Calculated properties

trigonal InAuNiSn (P3m1, no. 156), biaxial ε_∥ = -0.75%, (112̄0) plane by r2SCAN+rVV10 (remark: doubtful) => strain energy per atom 0.815 meV atom⁻¹
tetragonal Rb₂SeCl₄IBr (I4mm, no. 107), biaxial ε_∥ = +2.4%, (110) plane by PBEsol+D3(BJ) => strain energy per atom 2.105 meV atom⁻¹, mean in-plane stress (negative in compression) 0.623 GPa
monoclinic Na₂MgZrSe₄ (P2/m, no. 10), biaxial ε_∥ = +0.5%, (010) plane by MACE-MPA-0 (machine-learned potential) => strain energy per atom 0.308 meV atom⁻¹, mean in-plane stress (negative in compression) 0.412 GPa
chalcopyrite CdGeAs₂ (I4̄2d, no. 122), [110] axis strained uniaxially by +1.5% by MACE-MPA-0+D3(BJ) (machine-learned potential) => strain energy per atom 0.929 meV atom⁻¹, uniaxial stress σ (positive in tension) 0.774 GPa
orthorhombic BaLaAgS₃ (Cmcm, no. 63), [001] axis strained uniaxially by +1.5% by r2SCAN+SOC => strain energy per atom 1.317 meV atom⁻¹, uniaxial stress σ (positive in tension) 1.053 GPa
3R-WS₂ (R3m, no. 160), +1% strain along [112̄0], no Poisson relaxation by rev-vdW-DF2 => strain energy per atom 1.220 meV atom⁻¹, uniaxial stress σ (positive in tension) 2.347 GPa
Hf2SnSSe5 (P3m1), +0.8% uniaxial strain along [11-20] by r2SCAN+D3(BJ) => strain energy per atom 0.596 meV atom⁻¹, uniaxial stress σ (positive in tension) 0.935 GPa
orthorhombic HgZnSTe (I2₁2₁2₁, no. 24), [001] axis strained uniaxially by +1.5% by DFT (r2SCAN) => strain energy per atom 0.660 meV atom⁻¹, uniaxial stress σ (positive in tension) 0.533 GPa
CdO (Fm-3m), +1.6% biaxial strain in the (001) plane, other dimensions held by hybrid DFT (HSE06) => strain energy per atom 6.234 meV atom⁻¹, mean in-plane stress (negative in compression) 4.582 GPa
cubic CaF₂, [110] axis strained uniaxially by +0.75% by DFT (r2SCAN) => strain energy per atom 0.241 meV atom⁻¹, uniaxial stress σ (positive in tension) 0.767 GPa
ScGaAl2N4 (Pmm2), +2% biaxial strain in the (001) plane by mBEEF => strain energy per atom 5.887 meV atom⁻¹, mean in-plane stress (negative in compression) 4.500 GPa
Si (Ia-3), +1% biaxial strain in the (111) plane by modified Tersoff (force field) => strain energy per atom 1.188 meV atom⁻¹, mean in-plane stress (negative in compression) 1.037 GPa
RaSrBr4 (R-3m), +3% biaxial strain in the (0001) plane by DFT (r2SCAN) => strain energy per atom 6.391 meV atom⁻¹, mean in-plane stress (negative in compression) 0.894 GPa
monoclinic ZrW₂S₅Se (Cm, no. 8), biaxial ε_∥ = +2.25%, (001) plane by rVV10 (remark: doubtful) => strain energy per atom 6.946 meV atom⁻¹
tetragonal perovskite PbTiO₃, biaxial ε_∥ = -1%, (110) plane by DFT (r2SCAN) => strain energy per atom 1.617 meV atom⁻¹, mean in-plane stress (negative in compression) -1.989 GPa
triclinic Li₂InAlSeS₃ (P1, no. 1), biaxial ε_∥ = +0.8%, (001) plane by DFT (r2SCAN) => strain energy per atom 0.355 meV atom⁻¹, mean in-plane stress (negative in compression) 0.318 GPa